First-principles data

Compound	Space group	System	Method	Result	expt.
AsBiLa2	No. 166	compare: mixture	DFT (LDA)	LDA-calculated energy gap 0.00 eV	-
double perovskite BiCl6Cs2Cu	No. 225	-	HSEsol	ΔHf -1.46 eV atom⁻¹	-
Ba2MoReO6	Fm-3m	-	r2SCAN+U	magnetic moment 0.10 μB/atom	-
Na2Sr(SO4)2	R-3m	-	DFT-r2SCAN	cell volume per atom 12.2 A^3/atom	-
CdCl2O5V2	No. 11	-	r2SCAN+rVV10	cell volume per atom 15.9 A^3/atom	-
CoRhO4	P2/m	double counting: fixed, kelvin: 600	PBEsol+DMFT at 600 K with a fixed double counting, paramagnetic	paramagnetic DMFT band gap 0.0 eV; DMFT mass enhancement 1.5; electronic specific heat coefficient γ per formula unit from dynamical mean-field theory 22.5 mJ/(mol K²); maximum persistent local magnetic moment along one axis in the paramagnetic state (DMFT) 0.5 μ_B; largest DMFT instantaneous on-site magnetic moment (z component) 1.47 μ_B	-
manganese tungstate	No. 109	-	a test of r2SCAN+U's magnetic order (no splitting calculated)	average altermagnetic splitting ⟨ΔE⟩ from HSE06 0.000 eV	-
FeHPd3	No. 221	-	DFT-r2SCAN	mass density 10.29 g/cm3; formation energy ΔEcp relative to the most competing phases 15 meV/atom; cohesive energy Ec 3.99 eV atom⁻¹; density of states at the Fermi energy 0.26 per eV per atom	-
CaRe2O7	Cmc21	-	DFT-r2SCAN	maximum local moment m_max 0.22 μ_B; saturation magnetic polarisation Js 0.00 T; energy of the lowest non-ferromagnetic order relative to the ferromagnetic state -32 meV per magnetic atom	-
ordered Rb0.25K0.75Cl	No. 229	-	DFT-r2SCAN	high-frequency dielectric constant ε∞ (r2SCAN) 2.54	-
NiTiSiO5	Cc	-	r2SCAN+U	cell volume per atom 11.2 A^3/atom	-
Cs2FeH6Mn	No. 139	-	DFT-r2SCAN	cell volume per atom 14.7 A^3/atom	-
Mn4Ti7O16	P-1	-	r2SCAN+U+rVV10	cell volume per atom 11.7 A^3/atom	-
BaO6Sr5	No. 65	-	DFT-HSE06	calculated minimum vertical gap between the valence and conduction bands 4.03 eV	-
CdGeN2	Pna21	-	r2SCANh	calculated electronic band gap 2.18 eV	-
Mn3Rb2S4	No. 72	-	r2SCAN+rVV10	mass density 3.56 g/cm3; formation energy ΔEcp relative to the most competing phases -80 meV/atom; cohesive energy Ec 4.02 eV atom⁻¹	density 3.37 g/cm³ (orthorhombic, Cs2Mn3S4 type, single crystal, pycnometry)